When adsorbed cyclo[CH₂CH₂CH₂CHCH] on the Al-terminated Ni₂Al₃(10-11) surface is calculated with rev-vdW-DF2, the shortest bond from adsorbate C to surface Al is 2.03 Å and the longest C-C bond length within the adsorbate is 1.57 Å. When CHCCHCC adsorbed on the Al-terminated NiAl(100) surface is calculated with rev-vdW-DF2, the shortest bond from adsorbate C to surface Al is 2.05 Å, the longest C-C bond length within the adsorbate is 1.45 Å and the C-H bond length within the adsorbate is 1.10 Å.